Calculated properties

1. LaYCu2Ga2 [P-3m1]: GGA-PBEsol formation energy from the elements -0.49 eV/atom
2. AuGaTe₂ (gold gallium telluride) [P3m1]: revTPSS (remark: doubtful: it includes the strain energy of another functional's geometry) formation energy from the elements 0.04 eV/atom
3. Ca2BiNbO6 [C2/m]: MACE-MPA-0 (machine-learned potential) formation energy from the elements -2.57 eV/atom
4. W₂Ti₃C₅ (tungsten titanium carbide) [P6̄m2]: MACE-MPA-0 (machine-learned potential) formation energy from the elements -0.28 eV/atom
5. ZrTiS₄Br₃Cl [P1]: LDA (remark: doubtful: it includes the strain energy of another functional's geometry) formation energy from the elements -1.39 eV/atom
6. HgAt [F4̄3m]: LAK formation energy from the elements -0.11 eV/atom
7. BaTiN₂ (barium titanium nitride) [P4/nmm]: GGA-PBEsol formation energy from the elements -1.44 eV/atom
8. intermetallic MnPd₂Pb [Fm3̄m]: GGA-PBEsol formation energy from the elements -0.11 eV/atom
9. intermetallic BaZn₄La [F4̄3m]: GGA-PBEsol formation energy from the elements -0.17 eV/atom
10. HfMo2Si2C5 [P3m1]: GGA-PBEsol formation energy from the elements 0.16 eV/atom
11. MgRh₃B (magnesium rhodium boride) [Amm2]: GGA-PBEsol formation energy from the elements -0.36 eV/atom
12. Ti₂GeC [R3m]: vdW-DF2 formation energy from the elements -0.69 eV/atom